- YFeCo3B (space group P6/mmm), Al substituting for B, 1 in 6: r2SCAN D(E) averaged from about 0.4 eV below to about 0.4 eV above E$_{F}$ 0.686 states/eV per atom, spin polarization near the Fermi level -44.86 %, net μ$_{spin}$ per cell 33.45 μB, maximum local spin moment 2.950 μB
- copper aluminate (space group Fd$\bar{3}$m, no. 227), substitutional Cl impurity at the O site (ClO), dopant: Cl, 12.5%: LDA D(E) averaged from about 0.4 eV below to about 0.4 eV above E$_{F}$ 0.439 states/eV per atom, spin polarization near the Fermi level -33.49 %, net μ$_{spin}$ per cell 0.999 μB, maximum local spin moment 0.386 μB
- ikunolite (Bi4S3) (space group R-3m), Se substituting for S (6-fold site), 1 in 12: OFR2 D(E) averaged from about 0.4 eV below to about 0.4 eV above E$_{F}$ 0.187 states/eV per atom
- Al$_{4}$Zr$_{2}$C$_{5}$ (space group R$\bar{3}$m, no. 166): HSE06 D(E) averaged from about 0.4 eV below to about 0.4 eV above E$_{F}$ 0.115 states/eV per atom
- Hf3Ru2Ni (space group P4/mmm): r2SCAN D(E) averaged from about 0.4 eV below to about 0.4 eV above E$_{F}$ 0.599 states/eV per atom, arithmetic mean of the Voigt and Reuss shear moduli 81.69 GPa, E$_{Hill}$ 214.3 GPa, C$_{11}$ 338.3 GPa, C$_{12}$ 114.0 GPa, C$_{13}$ 131.4 GPa
- RuRh2Ga3 (space group P-3m1), neutral Rh vacancy (site 3 of 3), 36-atom cell: r2SCAN+D3(BJ) D(E) averaged from about 0.4 eV below to about 0.4 eV above E$_{F}$ 0.295 states/eV per atom
- Pt$_{2}$In$_{3}$ (space group C2/m, no. 12): HSE06 D(E) averaged from about 0.4 eV below to about 0.4 eV above E$_{F}$ 0.194 states/eV per atom
- Ti$_{10}$Ge$_{3}$Si$_{3}$ (space group Amm2, no. 38), neutral Ti vacancy (VTi) (next to 2 Ge, 3 Si and 10 Ti), 32-site supercell: PBEsol D(E) averaged from about 0.4 eV below to about 0.4 eV above E$_{F}$ 0.719 states/eV per atom
- Sr3Fe2CoO9 (space group P-3m1): SOGGA D(E) averaged from about 0.4 eV below to about 0.4 eV above E$_{F}$ 0.349 states/eV per atom, spin polarization near the Fermi level -52.18 %, maximum local spin moment 2.668 μB
- TiMo$_{3}$Se$_{8}$ (space group Pmm2, no. 25): rVV10 D(E) averaged from about 0.4 eV below to about 0.4 eV above E$_{F}$ 0.401 states/eV per atom
- ZrPd2Sn (space group Fm-3m): SCAN D(E) averaged from about 0.4 eV below to about 0.4 eV above E$_{F}$ 0.420 states/eV per atom
- GeSi$_{4}$C$_{4}$Sn (space group Cm, no. 8), substitutional Ga impurity at the Ge site (GaGe), sublattice concentration 1/5: r2SCAN D(E) averaged from about 0.4 eV below to about 0.4 eV above E$_{F}$ 0.086 states/eV per atom
- Ba$_{4}$Pd$_{3}$ (space group I$\bar{4}$3d, no. 220), substitutional Au impurity at the Pd site (AuPd), sublattice concentration 1/12: r2SCAN+rVV10 D(E) averaged from about 0.4 eV below to about 0.4 eV above E$_{F}$ 0.565 states/eV per atom
- CaNiCu$_{4}$ (space group P$\bar{6}$m2, no. 187), neutral Ni self-interstitial (Ni$_\text{i}$), 36-site supercell: HSE06 D(E) averaged from about 0.4 eV below to about 0.4 eV above E$_{F}$ 0.253 states/eV per atom
- Sc$_{2}$CoGa (space group P4/mmm, no. 123), neutral antisite Sc on the Co sublattice (ScCo), 32-site supercell: PBEsol D(E) averaged from about 0.4 eV below to about 0.4 eV above E$_{F}$ 0.706 states/eV per atom, spin polarization near the Fermi level 4.62 %, net μ$_{spin}$ per cell 2.757 μB, maximum local spin moment 0.642 μB
- Nb5Te4 (space group I4/m), I substituting for Te, 1 in 12: rev-vdW-DF2 (remark: doubtful: the average over energy may be far from the value at the Fermi level itself, and can even change the other way) D(E) averaged from about 0.4 eV below to about 0.4 eV above E$_{F}$ 0.494 states/eV per atom